Simulation summary

Compound  Symmetry  Functional  Result
rhombohedral Cd1 N2 Zr1  R-3m, No. 166  PET-MAD-S 1.6 (machine-learned potential)  elastic stiffness c44 43.36 GPa; VRH Poisson's ratio 0.306
trigonal Ba1 O9 Sn2 Sr2 Ti1  P-3m1, No. 164  rigid-ion Morse (force field)  elastic stiffness c44 83.83 GPa; highest Gamma-point phonon wavenumber of the calculated cell 820.3 cm⁻¹; VRH Poisson's ratio 0.260; v_L (polycrystal) 6.694 km/s; polycrystalline transverse sound velocity 3.814 km/s; Debye temperature from elastic constants 534.2 K
TiTa3C3  R3m  PET-MAD-S 1.6 (machine-learned potential)  elastic stiffness c44 112.6 GPa; VRH Poisson's ratio 0.259; v_L (polycrystal) 5.820 km/s; polycrystalline transverse sound velocity 3.317 km/s; Debye temperature from elastic constants 479.3 K
tetragonal Co2 Fe1 Ni1  P4/mmm, No. 123  PET-OMat-S (machine-learned potential)  elastic stiffness c44 132.1 GPa
trigonal As1 In2 Sb1  P3m1, No. 156  PET-OMAD-S (machine-learned potential)  elastic stiffness c44 17.87 GPa; VRH Poisson's ratio 0.307; v_L (polycrystal) 3.566 km/s; polycrystalline transverse sound velocity 1.880 km/s; Debye temperature from elastic constants 198.4 K
beta-Ge3N4  P63/m  PET-OMAD-S (machine-learned potential)  elastic stiffness c44 64.47 GPa
rhombohedral Ga2 S1 Te1  R3m, No. 160  PET-OMat-S+D3(BJ) (machine-learned potential)  elastic stiffness c44 7.35 GPa; VRH Poisson's ratio 0.263
trigonal Au1 Ni1 Sb2  P-3m1, No. 164  PET-OMat-S (machine-learned potential)  elastic stiffness c44 24.96 GPa; VRH Poisson's ratio 0.355; v_L (polycrystal) 3.646 km/s; polycrystalline transverse sound velocity 1.727 km/s; Debye temperature from elastic constants 210.0 K